Computed values

Calculations on bis(2,4-dimethylpentadienyl)ruthenium adsorbed on a full inhibitor layer of bis(dimethylamino)dimethylsilane (bound by SiMe2(NMe2)2 + H* → SiC4H12N* + C2H7N; 2.1 per nm²), less one molecule per cell, on a-SiO2 (4.1 OH/nm²) (1.45 nm² supercell) with rev-vdW-DF2//r2SCAN+rVV10 (remark: not checked against measurements; one patch of a glass that a learned potential made; the reference layer relaxed to a lower form; the slab has a lower form) yield a molecular ΔE_ads (negative for binding) of -0.71 eV.